First-principles data

the reactant complex of the gas-phase ligand exchange Ni(tmeda)Cl2 + SiH2I2 → Ni(tmeda)ClI + SiH2ClI, triplet; tmeda: tetramethylethylenediamine | ωB97X-V | total Hirshfeld charge on the first reactant's atoms 0.03 e | net spin population on the first reactant's atoms 1.98
Si(001)–SiO2 interface model 3, Si atom (bonded to 1 H at 1.47 Å and 3 Si at 2.32 to 2.33 Å; bonded to the added H; 2.1 Å into the Si from the interface) at a Si vacancy with added 3 H (charge -1; 3.3 Å into the Si from the interface) in a stack | PBEsol ΔSCF on HSE06 geometries (remark: atoms' shifts narrowly missed their lab check; one small model of the interface; the frozen core made Si's shifts 12% too large in test molecules) | core-level Si 2p binding-energy shift (relative to the same atom without the defect) -0.37 eV | initial-state part of the Si 2p shift (relative to the same atom without the defect) -0.58 eV | final-state (screening) part of the Si 2p shift (relative to the same atom without the defect) 0.21 eV
diamond cubic silicon, In–Ni complex (In_{Si}–Ni_{i}), in its lowest form at each charge | DD-r2SCAN | transition level above valence band (0/-1) 0.59 eV | pressure coefficient of the transition level's height above the valence band (0/-1) -15 meV/GPa | pressure coefficient of the transition level's depth below the conduction band (0/-1) -2 meV/GPa
uncoated RuAl(110) substrate, ordered monolayer of the alcohol C18H38O (R-OH → RO* + ½ H2, R = octadecyl), 5.32 molecules per nm², 2 per cell | r2SCAN+rVV10 on rev-vdW-DF2 geometries (remark: this kind of calculation missed its lab check; r2SCAN+rVV10's magnetism here may be an artefact; such changes were mostly too negative) | change in work function on coating -2.25 eV
amorphous In-Ga-Zn oxide (In:Ga:Zn = 2:1:3), O atom (bonded to 2 In and 1 Zn at 1.92 to 2.04 Å), defect-free, quenched sample 7 | HSE06 on r2SCAN geometries (remark: such values missed their lab check; a learned potential made the glass) | quadrupole coupling C_Q of ¹⁷O 5.52 MHz
TaSi2 (tantalum disilicide) (P6_222, #180), substrate-free layer, 1.13 nm thick, parallel to the (10-11) plane, 29 atomic layers, both faces Si-terminated and cut 0.67 Å above the next Si layer | PBEsol on rescaled r2SCAN geometries (remark: not checked against measurements) | excess energy over the bulk crystal (0 K, surplus atoms referred to diamond Si) 0.346 eV/atom | excess energy per nominal surface area (0 K, surplus atoms referred to diamond Si) 2.18 J/m²
a-Ga-Zn-O (cation ratio Ga:Zn = 1:1), mean spectrum of 64 random O atoms, defect-free, 1 eV broadening, energy scale calibrated to ZnO's measured peak | r2SCAN with half a core hole (remark: such values missed their lab check; a learned potential made the glass) | onset of the O K-edge absorption (where the cross-section reaches 0.25 Mb) 532.43 eV | centroid of the O K-edge absorption (over 528 to 548 eV) 539.09 eV | peak energy of the O K-edge absorption (the only peak) 537.3 eV
decomposition of surface-bound HCOOH to surface-bound COOH and H on Mo(321) with 5.4 coadsorbed I atoms per nm², 1.11 nm² cell | r2SCAN+rVV10//rev-vdW-DF2 (remark: the same calculation in rev-vdW-DF2 missed its lab check on clean surfaces' barriers; the layer rearranges into a higher form than its reference, and a lower one may exist; any barrier to entering the layer is left out; no saddle, as the path falls straight to the products) | energy of the proposed path's top relative to the gas-phase reactant -0.48 eV
elementary step Al(CH3)2* → Al(CH3)* + CH3* over the Al/Rh termination of RhAl(110) after deposition of 9.9 Al atoms per nm², 1.01 nm² cell | harmonic transition-state theory on rev-vdW-DF2 (remark: this method missed its lab check on clean surfaces' barriers; the saddle is mainly another motion than the bond's breaking) | log10 of the forward rate constant in s⁻¹ (200 °C) 12.6 | log10 of the forward rate constant in s⁻¹ (300 °C) 12.6 | log10 of the forward rate constant in s⁻¹ (400 °C) 12.6 | log10 of the backward rate constant in s⁻¹ (300 °C, per site at unit coverages) 2.6
4H-silicon carbide, C–S complex (C_{Si}–S_{C}), 4H polytype, charge +1, spin 1/2, on the hexagonal site of C and the quasi-cubic site of Si, about Cs symmetry, nucleus: Si with 4 C at 1.87 to 1.89 Å, 2.61 Å from the atom with the most spin, mean of 2 alike | PBEsol on HSE06 geometries | net spin on the atom (in its Voronoi cell) 0.036 electrons
one O2 molecule on free-standing monolayer 1H-MoS2 with one Mo vacancy, in its physisorption well | rev-vdW-DF2 on r2SCAN+rVV10 geometries (remark: the molecule can also react with the sheet) | net spin moment 2 μB
bare Ge(100) p(2×2) surface with tilted dimers, surface Ge atom (bonded to 3 Ge, and to N of the adsorbate; 0.6 Å below the adsorbate-free surface's top heavy atom) beside the adsorbed product of the step Hf(NMe2)3* → Hf(NMe2)2* + NMe2* (earlier: Hf(NMe2)4 dissociates at its bond to NMe2), coverage 0.78 per nm² | r2SCAN+rVV10 (remark: the product may have lower forms) | shortest bond length Ge-Ge 2.51 Å | longest bond length Ge-Ge 2.55 Å | bond length Ge-N (to the adsorbate) 2.24 Å
the gas-phase oxidative addition Ru(CH2CHCH2)2 + Si2H6 → Ru(CH2CHCH2)2(SiH3)2 | PBE0-D3(BJ)//ωB97X-D3(BJ) (remark: the same calculation in ωB97M-V missed its lab check on transition metals' reaction enthalpies) | reaction enthalpy at 298 K -203.2 kJ/mol
ZnTe (zinc telluride) (F-43m, #216), cleavage fracture on (110) planes, cut between atomic planes 2.16 Å apart, with Zn and Te outermost on both sides | r²SCAN | rigid separation energy (at a rigid opening of 1.4 Å) 0.935 J/m² | rigid separation energy (at a rigid opening of 1.9 Å) 1.106 J/m² | rigid separation energy (at a rigid opening of 2.6 Å) 1.215 J/m² | rigid separation energy (at a rigid opening of 3.6 Å) 1.262 J/m² | rigid separation energy (rigidly separated, far apart) 1.279 J/m²
CoSi2 (cobalt disilicide) (Fm-3m, #225), Ar randomly substituted for Co, 5.8 per 100 lattice sites, or 17% of the Co sites | PBEsol (remark: the lattice partly rebuilt itself on relaxing; a cell changed shape, which a film might not allow) | root-mean-square displacement of the atoms from their lattice sites 0.71 Å | largest principal strain against the perfect crystal at equal volume (in any cell, uncertain by up to 2 points) 9.4 %
(101)[010] symmetric tilt grain boundary in C11b MoSi2, pulled along its normal at 0 K with the lateral lattice held, 30-site bicrystal 3.2 Å across at its narrowest with boundaries 15 Å apart, 450 eV cutoff, strain counted from the clean bicrystal's length, tension positive | PBEsol (remark: not fully relaxed) | normal stress (at 16.5% strain) 25.0 GPa | normal stress (at 18% strain) 25.8 GPa
bare β-Si3N4(0001), C atom (in C4F5; bonded to F and 2 C, and to N of the surface) of reacted octafluorocyclobutane (split into C4F5 (on N and Si) and 3 × F (on Si)), coverage 0.67 per nm² | HSE06 ΔSCF on r2SCAN+rVV10 geometries (remark: its lab check passed, but had no case like this; the surface is metastable, as it has a lower form; other products may be lower) | core-level C 1s binding energy (from the vacuum level of the adsorbate-free surface, calibrated to one measured line) 295.25 eV
aqueous cleavage of the Si-H bond of Si-H at a corner of a ten-atom cage cut from silicon and capped with H, as on a (111) face (a cluster model of silicon) by HF2⁻ with NH4⁺, 3 further explicit waters, etchant at 1 mol/L, its parts already together, direct path with no adduct | r2SCAN-D4/SMD//B3LYP-D4 (remark: this method missed its lab check; the change with temperature is unreliable) | log10 of the Eyring rate per bond in s⁻¹ (80 °C, 1 mol/L of preassociated etchant) -4.5
amorphous In-Ga oxide (In:Ga = 1:5), O atom (bonded to 1 In and 2 Ga; 3.02 Å from the defect) at interstitial H (charge -1; as H on metal; nearest metals Ga at 1.6 Å, Ga at 2.3 Å, Ga at 2.4 Å, Ga at 2.8 Å and Ga at 3.0 Å) | HSE06 on r2SCAN geometries (remark: such values missed their lab check; a learned potential made the glass; usually not the lowest form at this charge) | quadrupole coupling C_Q of ¹⁷O 4.73 MHz
Al2O3 (R-3c), cleavage through a sheet of Si on Al sites in the (01-12) plane, corundum-type structure, 2.05 Si per nm² or 1 per 2 primitive cells of the plane, neutral cell, cut between atomic planes 1.35 Å apart, with O outermost on both sides | r²SCAN (remark: on a k-mesh that may miss the band edges) | calculated band gap (rigidly separated, far apart) 1.71 eV
Re_Hf-doped HfS2 (P-3m1) at 11.1% site fraction, 1.7×10²¹ Re/cm³, bulk layered crystal, periodic array of neutral dopants, at the undoped r2SCAN+rVV10 lattice, no spin-orbit coupling | r2SCAN on r2SCAN+rVV10 geometries (remark: not checked against measurements) | calculated band gap of the undoped host 1.388 eV
InAl3P4 (P-43m, #215), Ar in an interstitial position (Ar_{i}), an ordered alloy, in the growth that favours it most, with chemical potentials relative to the elements of 0 eV for Ar | r2SCAN with HSE06 band edges (remark: a lower state may be missing; not checked against measurements) | formation energy with Fermi level at valence band top (charge +2) 3.61 eV | formation energy with Fermi level at valence band top (charge +1) 4.60 eV | formation energy with Fermi level at valence band top (charge 0) 5.12 eV | formation energy with Fermi level in mid gap 5.12 eV
Ir(111) (clean surface), ordered monolayer of the phosphonic acid C7H9O3P (R-PO(OH)2 → RPO3H* + ½ H2, R = benzyl), 4.49 molecules per nm², 2 per cell | r2SCAN+rVV10 on rev-vdW-DF2 geometries (remark: not checked against measurements; a thicker slab probably binds a little more strongly) | reaction energy per molecule (from the uncoated surface and the gas, negative if favourable) -1.79 eV
electron-attachment-induced fragmentation of vapor-phase MoCl5(SH) into MoCl4(SH)⁻ and neutral Cl | CCSD(T)//ωB97X-D3(BJ) (remark: not checked against measurements; some of this molecule's thresholds have a large triples correction) | thermochemical threshold energy at 0 K -2.81 eV
first intermediate in the aqueous cleavage of the Si-H bond of SiF3-H by water (helped by NH3), 3 further explicit waters, etchant at 1 mol/L, associative path; at this point: adduct | B3LYP-D4/C-PCM | Si-H distance (bond to the leaving group) 1.473 Å | Si-O distance (new bond) 1.675 Å | angle between the new bond and the bond to the leaving group 125 degrees
product complex of the gas-phase protolysis Cu(iPr-amd) + H2O2 → Cu(OOH) + HiPr-amd, singlet; HiPr-amd: N,N'-diisopropylacetamidine, iPr-amd: N,N'-diisopropylacetamidinate | r2SCAN-D4//ωB97X-D3(BJ) (remark: not checked against measurements) | enthalpy at 298 K relative to the separated reactants -191.8 kJ/mol
amorphous In-Zn oxide (In:Zn = 5:1), In atom (bonded to 5 O; 3.66 Å from the defect) at interstitial H (charge +1; as a hydroxyl; nearest metals Zn at 2.3 Å, In at 2.4 Å, In at 2.4 Å, In at 2.6 Å and In at 3.7 Å) | HSE06 on r2SCAN geometries (remark: such values missed their lab check, which had only other elements; a learned potential made the glass; the sign means little, as η is near 1) | quadrupole coupling C_Q of ¹¹⁵In 345 MHz
gas-phase ligand exchange Ni(Me-amd)2 + AlH3 → NiH(Me-amd) + AlH2(Me-amd), Me-amd: N,N'-dimethylacetamidinate | ωB97M-V//ωB97X-D3(BJ) (remark: not checked against measurements) | transition-state enthalpy at 298 K (relative to the separated reactants, triplet path, step 2 of 2) -155.5 kJ/mol
wurtzite ZnO (P63mc), Li on Zn's site next to Si on Zn's site, charge +1, Cs symmetry, local vibrational mode: the 6th highest of 8 found about its light atoms, in a phonon gap | r²SCAN (remark: further local modes may be missing) | share of the mode's kinetic energy (on an O 1.95 Å from the defect's Li) 0.30 | share of the mode's kinetic energy (on the defect's Li) 0.14 | share of the mode's kinetic energy (on an O 1.93 Å from the defect's Li) 0.11 | share of the mode's kinetic energy (on a nearby Zn) 0.06 | share of the mode's kinetic energy (on an O 1.92 Å from the defect's Li) 0.04
reaction Ru(cod)(CO)3* + O* → Ru(cyclo[CCH2CH2CHCHCH2CH2CH])(CO)3* + OH* on Ru(0001) precovered with 7.5 O per nm², 1.59 nm² cell, cod: 1,5-cyclooctadiene | rev-vdW-DF2 (remark: this method missed its lab check on clean surfaces' barriers; a ligand is bound by another atom than usual) | activation barrier from the separately adsorbed reactants 1.79 eV
a shorted capacitor of wurtzite AlN (0001) between Cr(111) electrodes, 8 cation planes thick, bcc Cr strained to fit the film, abrupt single-domain model | PBEsol on r2SCAN+rVV10 geometries (remark: the same calculation in HSE06 missed its lab check; an electrode reconstructed) | electron barrier (interface that the polarization points away from) 1.78 eV | electron barrier (interface that the polarization points toward) 2.18 eV | hole barrier (interface that the polarization points away from) 2.46 eV | hole barrier (interface that the polarization points toward) 2.05 eV
monoclinic hafnia, W–vacancy complex (W_{Hf}–V_{O}), charge +2, spin 1, on the O site with 3 Hf at a mean 2.08 Å, about C1 symmetry, nucleus: O with 1 W at 2.17 Å and 3 Hf at 2.17 to 2.23 Å, 2.17 Å from the atom with the most spin | HSE06 | isotropic ¹⁷O hyperfine coupling a -4.16 MHz | axial ¹⁷O hyperfine coupling b (A∥ = a + 2b) -2.02 MHz | quadrupole coupling eQVzz/h of ¹⁷O -1.22 MHz | field-gradient asymmetry η 0.80 | net spin on the atom (in its Voronoi cell) 0.049 electrons | net s spin on the atom (in its PAW sphere) 0.001 electrons